Computed values

Compound & Case & Theory & Remark & Mixing energy relative to isostructural MgFeClBr$_{3}$ and MgFeClI$_{3}$ sheets [meV/atom] \\
\hline
BrClFeI$_{2}$Mg & ultrathin sheet & DFT (PBE) & doubtful: it includes the strain energy of another functional's geometry & 1.157 \\